DFT results

## WPd$_5$Pt$_3$ in Imm2
mBEEF results
remark: doubtful: it includes the strain energy of another functional's geometry
energy of mixing ΔE$_{mix}$ (reference states: WPt$_8$ and WPd$_8$, both in space group I4/mmm): -26.84 meV atom⁻¹